r²SCAN+rVV10 predicts that wurtzite AlN doped with O (6.25% of anion sites), charge-compensated by cation vacancies (2.08% of cation sites) (+1% biaxially strained (0001) film, modeled with a cell of Al47N45O3) (remark: not checked against measurements) has an a of 3.135 Å and a lattice constant c of 4.932 Å.
RPBE predicts that Cl on Ca's site in Al2Ca in Fd-3m (remark: not checked against measurements) has a formation energy relative to the most stable Cl site in the extreme Al-rich limit, where a native defect has zero formation energy of 0.00 eV, a formation energy relative to the most stable Cl site in the extreme Ca-rich limit, where a native defect has zero formation energy of 2.26 eV and an E_f − E_f,min for Cl sites at mid-range chemical potentials of 0.79 eV.
DD-PBE0 on HSE06 geometries gives Cu_Zr in m-ZrO2 (charge 0, spin 1/2, about C1 symmetry, nucleus: Zr with 7 O at 2.08 to 2.18 Å, 2.08 Å from the atom with the most spin) (remark: not checked against measurements) a ⁹¹Zr nuclear quadrupole coupling constant (NQCC) of -40.5 MHz.
r²SCAN gives Ga on Bi's site in Aurivillius-phase SrBi2Ta2O9 in Cmc21 a d_min(Ga–O), q = 0 of 1.88 Å, a Ga displacement from the ideal lattice site, charge state 0 of 1.53 Å, a d_min(Ga–O), q = -2 of 2.28 Å and a Ga displacement from the ideal lattice site, charge state -2 of 0.12 Å.
r²SCAN-D4//PBE0-D3(BJ) gives the gas-phase reaction SiH3(nBu) → SiH4 + C4H8 (C4H8: 1-butene) (remark: not checked against measurements) an enthalpy of activation, ΔH‡, at T = 298 K for one step of 289.2 kJ mol⁻¹.
LDA gives a 3-layer stack of H-MoTe2 in AbA CaC AcA stacking (atomic planes listed from the bottom, A/B/C for anions and a/b/c for cations) (remark: not checked against measurements; the LDA lacks long-range dispersion) an interlayer binding energy Eb per interface of 14.60 meV Å⁻².
r²SCAN gives interstitial H in a non-crystalline In-Ga-Zn mixed oxide (In:Ga:Zn = 2:3:1 by moles of metal) (N = 174 atoms, sample 5) (remark: a learned potential made the glass; not checked against measurements) an average relative energy across all O sites, with the most stable configuration found as zero, charge +1 of 1.07 eV and a site-to-site energy standard deviation over all O sites, charge +1 of 0.41 eV.
r²SCAN+rVV10 predicts that wurtzite Al0.83Sc0.17N alloyed with Lu at 4.17% of the cation sites (stress-free, Al38Sc8Lu2N48 SQS supercell, one configuration) has a stiffened longitudinal acoustic velocity along c of 9.17 km/s.